Task: estimate the HSE06 hybrid DFT result for SrTa$_2$O$_{11}$P$_2$ (R-3m).
Answer: computed lowest direct bandgap 4.22 eV, computed band gap in the presence of spin-orbit coupling 4.15 eV and computed lowest direct energy gap with spin–orbit effects 4.15 eV

Q: What does HSE06 hybrid DFT give for C16H14O2 (P21)?
A: The computed lowest direct bandgap is 3.88 eV and the computed band gap in the presence of spin-orbit coupling is 3.88 eV.